| formula | space group | case | functional | remark | result |
|---|---|---|---|---|---|
| wurtzite beryllium oxide | - | F–F complex (F$_{\mathrm{O}}$–F$_{\mathrm{O}}$), charge 0, atom: Be with 1 F at 1.53 Å, 2 O at 1.63 to 1.68 Å and 1 Be at 2.16 Å, 1.4 Å from the defect | r2SCAN ΔSCF | such values missed their lab check, which had only other elements; functionals differ on Be's initial-state shifts | initial-state contribution to the Be 1s core-level shift relative to the perfect crystal -0.19 eV; final-state contribution to the Be 1s core-level shift relative to the perfect crystal -0.77 eV |
| hydroxylated hexagonal La2O3(0001), with 10.0 OH per nm² | - | surface O atom (bonded to 2 H and 2 La; donating an H bond to F, donating an H bond to O; 0.2 Å above the adsorbate-free surface's top heavy atom) beside the adsorbed product of the step O-H* + WF6 → O-WF5* + HF, coverage 0.83 per nm² | HSE06 ΔSCF on r2SCAN+rVV10 geometries | its lab check passed, but had no case like this; one of several forms of this termination; the surface is metastable, as it has a lower form; the product may have lower forms; a little less sure, as it converged slowly | O 1s BE (vs. E$_{vac}$ of the adsorbate-free surface, one-point calibration to experiment) 536.13 eV |
| Ru(0001), with a full layer of H in fcc hollows | - | intact adsorbed InMe3, coverage 0.99 per nm² | r2SCAN on r2SCAN+rVV10 geometries | - | work function of the adsorbate-covered surface 5.03 eV |
| reaction Rh(Me-amd)(CO)2* → Rh(Me-amd)(CO)* + CO* on Rh(111) precovered with 10.2 Si per nm² | - | 1.57 nm² cell, Me-amd: N,N'-dimethylacetamidinate | RPBE//rev-vdW-DF2 | the surface itself rearranges; the barrier may be too high, as the path starts above the reactants' lowest state | forward activation barrier from the adsorbed reactant 0.91 eV |
| SiH$_{3}$CH$_{3}$* → CH$_{3}$* + SiH$_{3}$* on the (100) face of CoSi, Co/Si-terminated, with 1.9 Cp nm⁻² preadsorbed | - | surface cell area 1.56 nm² | harmonic transition-state theory on RPBE//rev-vdW-DF2 | - | base-10 logarithm of the per-site reverse rate constant in s⁻¹ at 300 °C and unit coverages 3.5; log10(reaction probability per collision from the gas) at 300 °C, site blocking by the layer ignored -11.4 |
| cubic ZrC (zirconium carbide) | Fm$\bar{3}$m, cubic | B bound to the C vacancy, B coordinated by 6 Zr | r2SCAN+rVV10 on rescaled r2SCAN geometries | not checked against measurements | ZPE-uncorrected E$_{bind}$(B_i–vacancy) with attraction taken as positive 2.49 eV; B–vacancy binding energy (relative to interstitial B, positive for attraction, with r2SCAN ZPE correction) 2.51 eV |
| GaN (gallium nitride) | - | Be–Be complex (Be$_{\mathrm{i}}$–Be$_{\mathrm{Ga}}$), charge +1, atom: Be with 4 N at 1.67 to 1.86 Å, 1 Be at 1.90 Å and 3 Ga at 2.31 to 2.41 Å, part of the defect | HSE06 ΔSCF on r2SCAN geometries | such values missed their lab check, which had only other elements | Be 1s binding energy minus that of beryllium substituting for gallium in charge state -1 1.87 eV |
| gas-phase reaction SiF(OH)$_{3}$ + H$_{2}$O → Si(OH)$_{4}$ + HF | - | - | r2SCAN-D4//ωB97X-D3(BJ) | - | ΔH$_{rxn}$ at 298 K 41.1 kJ mol⁻¹ |